| Crystal | Symmetry | Theory | Density [g/cm³] | Energy above competing phases [meV/atom] | Cohesive energy [eV/atom] | observed |
|---|---|---|---|---|---|---|
| Hg3Te2Br2 | I2_13 | r2SCAN+rVV10 | 7.70 | -57 | 1.87 | density = 7.59 g/cm³ (cubic, calculated from X-ray cell) |